Computed values

With DFT-PBEsol, we obtain for Co at the Ru(0001)/TiN(001) coincidence interface (one solute atom per 1.01 nm², matched at 16:11 surface cells, rotated by 4.3°, TiN strained by 3.1% and -0.2%) (remark: not checked against measurements; an idealized interface, with no sites tried inside the TiN) a minimum segregation energy over all sites, relative to a substitutional site in bulk Ru (negative if bound) of -1.01 eV.
With RPBE, we obtain for W at the (10-11)[1-210] symmetric tilt grain boundary in hcp Ru (one solute atom per 0.66 nm²) (remark: the same calculation in r2SCAN missed its lab check) a minimum segregation energy over all sites, relative to a substitutional site in bulk Ru (negative if bound) of -0.19 eV.